compound, symmetry, system, functional, remark, result
AlInO₃, "P6₃/mmc, no. 194", "(10-10) surface plane, 11.3 Å thick layer", DFT-PBE, -, electron affinity 4.32 eV
WSSe, -, "phosphorus dopant on a selenium site (P_Se) in a sheet, site fraction 1/12", DFT-PBEsol, doubtful, substitution energy 1.38 eV